First-principles data

Within r2SCAN, NaLuBi2O6 (R3, #146) (remark: doubtful) is found to have a static relative permittivity of 21.7.

ordered Ba0.5Sr0.5CaOTe (P3m1, #156) ((0001) in-plane biaxial strain of +3.6%) was studied in r2SCAN, where its static relative permittivity equals 20.9.

NaAg3ZrSe4 (P-43m, #215) was studied in r2SCAN, where its static relative permittivity equals 6.9.

zinc hexafluorozirconate (ZnZrF6) (R-3, #148) (uniaxially strained by -0.8% along [0001]) was studied in r2SCAN, where its static relative permittivity equals 6.7.

Within PBEsol, BeCdHgS3 (P3m1, #156) (remark: doubtful) is found to have a static relative permittivity of 13.2.

Within PBEsol, Ca3SnF2 (Cmcm, #63) ((001) in-plane biaxial strain of -0.8%) (remark: doubtful) is found to have a static relative permittivity of 24.2.

RbLiZrF6 (P312, #149) was studied in r2SCAN, where its static relative permittivity equals 5.8.

Within PBEsol, Zn3PI3 (Pm, #6) is found to have a static relative permittivity of 9.3.